DFT results

reaction AlH2(dmap)* → AlH(dmap)* + H* on Al-terminated NiAl(100), dmap: 1-dimethylamino-2-propoxide
functional: rev-vdW-DF2
remark: this method missed its lab check
activation energy (Ea) relative to the adsorbed reactant state: 0.53 eV
apparent activation barrier, referenced to the gas-phase reactant: -2.73 eV

the reaction Ru(dmbd)(CO)3* → Ru(CH3C(CH)C(CH2)CH3)(CO)3* + H* on Ru(10-15), dmbd: 2,3-dimethylbutadiene
functional: r2SCAN+rVV10//rev-vdW-DF2
remark: the same calculation in rev-vdW-DF2 missed its lab check; it probably has a faster way to split
activation energy (Ea) relative to the adsorbed reactant state: 0.62 eV
apparent activation barrier, referenced to the gas-phase reactant: -4.98 eV

the reaction HCO* → CH* + O* on Si/Ti-terminated Ti5Si3(0001)
functional: optB88-vdW//rev-vdW-DF2
remark: the same calculation in rev-vdW-DF2 missed its lab check; the program warned about an electronic state
activation energy (Ea) relative to the adsorbed reactant state: 0.37 eV

step with initial state cyclo[C(CH₃)(NCH₃)N(CH₃)SiH]* and final state SiHC(CH₃)(NCH₃)₂* on Ni (111)
functional: rev-vdW-DF2
remark: this method missed its lab check; only an estimate, as no saddle converged; further bonds break past the saddle
activation energy (Ea) relative to the adsorbed reactant state: 1.73 eV

reaction Hf(cyclo[CCHCHCHCH])CpCl* → HfCpCl* + cyclo[CCHCHCHCH]* on Hf/N-terminated HfN(100)
functional: rev-vdW-DF2
remark: this method missed its lab check
activation energy (Ea) relative to the adsorbed reactant state: 1.29 eV

the reaction CH3C(O)2CHC(C)O* → CH3C(O)2CHCO* + C* on Ir(100)
functional: rev-vdW-DF2
remark: this method missed its lab check
activation energy (Ea) relative to the adsorbed reactant state: 1.04 eV

Co(CO)₃* → Co(CO)₂* + CO* on Co-precovered, Si-terminated CoSi₂(111) (2.7 Co/nm²), in-plane cell area 1.12 nm²
functional: r2SCAN+rVV10//rev-vdW-DF2
remark: the same calculation in rev-vdW-DF2 missed its lab check on clean surfaces' barriers; may include the slab's own magnetism
activation energy (Ea) relative to the adsorbed reactant state: 0.16 eV

reaction Sc(MeCp)2* → Sc(MeCp)* + (MeCp)* on Sc/Si-terminated ScSi(010) (axes c < a < b)
functional: rev-vdW-DF2
remark: this method missed its lab check; a much lower path may exist; DFT didn't follow the whole path
activation energy (Ea) relative to the adsorbed reactant state: 1.44 eV

reaction Cu(hfac)* → Cu(CF3C(O)CC(CF3)O)* + H* on Al/Cu-terminated η2-CuAl(001) (axes b < c < a), hfac: hexafluoroacetylacetonate
functional: r2SCAN+rVV10//rev-vdW-DF2
remark: the same calculation in rev-vdW-DF2 missed its lab check; the barrier may be too low, as DFT didn't follow the whole path; a much lower path may exist
activation energy (Ea) relative to the adsorbed reactant state: 1.88 eV

Si₂H₆* → 2 SiH₃* step on Mo(321) bearing an adlayer of 3.6 N(CH₃)₂/nm², in-plane cell area 1.11 nm²
functional: RPBE//rev-vdW-DF2
remark: an adsorbed state may be short-lived; only a state on top of the layer, and a chemisorbed one may have been missed; it may split as it lands; the layer rearranges into a higher form than its reference, and a lower one may exist; getting through the layer probably has a higher barrier; only an estimate, as no saddle converged; the reactant is unbound in this method, so this means little
activation energy (Ea) relative to the adsorbed reactant state: 1.72 eV

the reaction Al(CH3)3* → Al(CH3)2* + CH3* on Al/Co-terminated CoAl(110) precovered with 6.6 CH3 per nm², 0.91 nm² cell
functional: r2SCAN+rVV10//rev-vdW-DF2
remark: the same calculation in rev-vdW-DF2 missed its lab check on clean surfaces' barriers; the layer rearranges into a higher form than its reference, and a lower one may exist; only an estimate, as no saddle converged; the slab's lower magnetic state isn't used; DFT didn't follow the whole path
activation energy (Ea) relative to the adsorbed reactant state: 1.45 eV
apparent activation barrier, referenced to the gas-phase reactant: 0.89 eV

*HCN → *CN + *H on the Al/Ru-terminated RuAl(110) facet
functional: optB88-vdW//rev-vdW-DF2
remark: the same calculation in rev-vdW-DF2 missed its lab check
activation energy (Ea) relative to the adsorbed reactant state: 1.01 eV
apparent activation barrier, referenced to the gas-phase reactant: -1.15 eV